Crystal, Symmetry, Case, Method, Remark, Result, lab value
chalcopyrite As₂BeSn, -, +1% uniaxial strain along [110], PBEsol, -, unit-cell edge length a 5.607 Å; cell parameter along the c axis 11.21 Å; mass per unit volume 5.234 g/cm3; average nearest-neighbor distance 2.347 Å; minimum first-shell distance around As 2.257 Å; distance from As to its farthest first-shell neighbor 2.265 Å, -
CCo₄Mn₄N, P4/mmm, -, PBEsol, -, net magnetic moment μ 1.4 μB/atom, -
CoCu₂Ni, P3m1, -3% biaxial strain in the (0001) plane, PBE, -, electronic density of states near the Fermi level (within about 0.2 eV) 0.892 states/eV per atom; average vF 3.251 10⁵ m/s; near-EF spin polarization -63.51 %; highest spin magnetic moment among all atomic sites 1.624 μ_B; energy difference ΔE with respect to the unstrained lattice 25.78 meV/atom; avg. in-plane stress (+ = tension) -12.88 GPa, -
Ti4S4Te3Se, -, sheet, HSE06, doubtful, electron affinity 4.6 eV, -
Ga₃NP₂, Cmc2₁, "+2.4% uniaxial strain along [001], other dimensions held", vdW-DF-cx, -, theoretical minimum direct energy gap 1.196 eV, -
ordered HgS₀.₅Te₀.₅, Cm, -, PW91, -, theoretical VBM–CBM gap 0.0 eV, -
Be2Ir4GaAl, R-3m, +1.6% biaxial strain in the (0001) plane, r2SCAN, -, atomic volume 13 A^3/atom, -
Ni7Sn4, P-6m2, -, PBEsol, -, electronic density of states near the Fermi level (within about 0.4 eV) 0.591 states/eV per atom, -
Mg2Zn5O7, R3m, at 12 GPa, r2SCAN, -, theoretical VBM–CBM gap 1.6 eV, -
Co₃FeMnNi₃, R3̄m, -, MEAM (force field), -, lowest ω_opt(Γ) (< 0 if imaginary) 133.1 cm^-1, -
hexagonal Co2Ge, P63/mmc, at 4.5 GPa, r2SCAN+rVV10, -, electronic density of states near the Fermi level (within about 0.2 eV) 0.870 states/eV per atom, -
ordered Cd₀.₅Hg₀.₅Br₂, P4̄m2, -, PET-MAD-S 1.6+D3(BJ) (machine-learned potential), -, atomic volume 33 A^3/atom, -
ordered Ge₀.₁₂₅Si₀.₈₇₅, Amm2, -0.5% biaxial strain in the (100) plane, GFN1-xTB (tight binding), -, atomic volume 22 A^3/atom, -
LaTl₂, P6₃/mmc, -, PBEsol, -, atomic volume 29 A^3/atom, -
ordered In₀.₅Al₀.₅Sb, P4̄m2, "+2% biaxial strain in the (110) plane, other dimensions held", revPBE, doubtful: the gap is so narrow that the bands may be inverted, orientationally averaged effective hole mass (harmonic average) 0.053 m0, -
BrI₅Na₂Si, I4mm, -, LDA, -, atomic volume 35 A^3/atom, -
B1 HfN, -, -, PBEsol, -, electronic density of states near the Fermi level (within about 0.2 eV) 0.311 states/eV per atom, -
Nb3VC2, P3m1, -, MACE-MPA-0 (machine-learned potential), doubtful: the cell is unstable against strain in DFT, single-crystal elastic constant C44 65.15 GPa; Voigt-Reuss-Hill Poisson ratio ν_VRH 0.338; longitudinal wave speed cL in a polycrystal 6.960 km s⁻¹; transverse wave speed cT in a polycrystalline solid 3.442 km s⁻¹; Debye temperature (elastic) 485.2 K, -
CoFe₂, Fmmm, -1.5% biaxial strain in the (010) plane, PET-OMat-S (machine-learned potential), -, energy difference ΔE with respect to the unstrained lattice 5.468 meV/atom; avg. in-plane stress (+ = tension) -5.279 GPa, -
h-BN, -, +1% uniaxial strain along [1-100], PBE0, -, theoretical VBM–CBM gap 5.5 eV, "unstrained BN (hexagonal (α-BN), P63/mmc): band gap 6.0 eV (approximate)"
GaS, -, "ultrathin sheet, on the lattice of GaSe", r2SCAN, without LO-TO splitting, highest Γ-point phonon frequency 334 cm^-1, -
ordered PbS₀.₅Te₀.₅, Pmm2, +3% biaxial strain in the (100) plane, PBEsol, -, energy difference ΔE with respect to the unstrained lattice 12.20 meV/atom; avg. in-plane stress (+ = tension) 2.034 GPa, -
C₅Cr₂Ta₂Ti, I4/mmm, -, LAK, -, electronic density of states near the Fermi level (within about 0.2 eV) 0.349 states/eV per atom; near-EF spin polarization 59.04 %; highest spin magnetic moment among all atomic sites 2.530 μ_B, -
WMoS2Te2, Cm, -, PET-OMAD-S+D3(BJ) (machine-learned potential), -, atomic volume 20 A^3/atom, -